Simulation summary

At the PBEsol level, the (11-20) surface of Ba2N [R-3m] (5.9 Å film) shows a surface formation energy of 0.40 J m⁻².
According to WC, a (10-10) slab of Nb-Mo compound NbMo<sub>2</sub> [P-3m1] (13.1 Å film) (remark: doubtful: it includes the strain energy of another functional's geometry) has a surface formation energy of 2.60 J m⁻².
At the PET-OMat-S (machine-learned potential) level, a (001) slab of Ti-Mo compound TiMo<sub>2</sub> [Fmmm] (13.1 Å film) shows a surface formation energy of 2.69 J m⁻².
According to r2SCAN, the (100) surface of PdNiSi2 [Pmn21] (8.5 Å film) has a surface formation energy of 1.66 J m⁻².
According to PBE, a (001) slab of bcc iron (4.3 Å film) has a surface formation energy of 2.46 J m⁻². Experiment gives Fe (Im-3m) a mean surface energy of 2.1 J/m² (generally measured just below the melting point).
At the r2SCAN level, a (100) slab of thorium diantimonide [P4/nmm] (6.5 Å film) shows a surface formation energy of 1.10 J m⁻².
According to revPBE+D3(BJ), a (100) slab of monoclinic InGaO<sub>3</sub> [C2/m] (6.5 Å film) (remark: doubtful: it includes the strain energy of another functional's geometry) has a surface formation energy of 0.72 J m⁻².
According to PBE, a (001) slab of rutile vanadium dioxide (5.7 Å film) has a surface formation energy of 0.98 J m⁻².
According to MACE-MPA-0 (machine-learned potential), a (11-20) slab of Ni-Co-Pd compound NiCoPd [P3m1] (3.9 Å film) has a surface formation energy of 1.85 J m⁻².
At the r²SCAN+SOC level, a (11-20) slab of Nb<sub>2</sub>CSb MAX phase (8.3 Å film) (remark: doubtful: it includes the strain energy of another functional's geometry) shows a surface formation energy of 1.90 J m⁻².
According to PET-OMAD-S (machine-learned potential), a (001) slab of Pd-Ga compound Pd<sub>2</sub>Ga [Pnma] (3.9 Å film) has a surface formation energy of 1.61 J m⁻².
At the MACE-MPA-0 (machine-learned potential) level, a (100) slab of magnesium metasilicate [C2/m] (20.7 Å film) shows a surface formation energy of 0.86 J m⁻².
At the PET-OMat-S+D3(BJ) (machine-learned potential) level, the (100) surface of Si2CN4 [Aea2] (11.0 Å film) shows a surface formation energy of 1.41 J m⁻².
At the SevenNet-0+D3(BJ) (machine-learned potential) level, the (11-20) surface of MgSiN2 [P3m1] (7.8 Å film) shows a surface formation energy of 1.36 J m⁻².
According to PBEsol, the (11-20) surface of Ga13C2 [R-3m] (7.6 Å film) has a surface formation energy of 1.04 J m⁻².
At the WC level, a (111) slab of vacancy-ordered double perovskite rubidium hexabromostannate (6.1 Å film) (remark: doubtful: it includes the strain energy of another functional's geometry) shows a surface formation energy of 0.10 J m⁻².
According to PET-OMat-S (machine-learned potential), a (100) slab of InGaN<sub>2</sub> (indium gallium nitride) [Pmn2<sub>1</sub>] (8.5 Å film) has a surface formation energy of 1.26 J m⁻².
At the SevenNet-l3i5 (machine-learned potential) level, a (001) slab of eta-AuSn<sub>4</sub> [Ccce] (6.7 Å film) shows a surface formation energy of 0.26 J m⁻².
At the PBEsol level, a (11-20) slab of 4H-zinc sulfide (5.7 Å film) shows a surface formation energy of 0.54 J m⁻².
At the LDA (VWN) level, a (110) slab of palladium [Fm-3m] (9.6 Å film) (remark: doubtful: it includes the strain energy of another functional's geometry) shows a surface formation energy of 2.24 J m⁻². As measured, Pd (fcc, Fm-3m) has a mean surface energy of 2.1 J/m².
According to PBEsol, a (10-10) slab of Cs<sub>3</sub>RbBr<sub>2</sub>I<sub>2</sub> [R-3m] (4.5 Å film) has a surface formation energy of 0.17 J m⁻².
At the PBE level, a (101) slab of tetragonal diplatinum silicide (9.8 Å film) shows a surface formation energy of 1.24 J m⁻².
At the SevenNet-l3i5 (machine-learned potential) level, a (001) slab of rock-salt strontium oxide [Fm-3m] (15.4 Å film) shows a surface formation energy of 0.52 J m⁻².
According to PBEsol, the (100) surface of Ca4PSbO [I4mm] (6.8 Å film) has a surface formation energy of 0.93 J m⁻².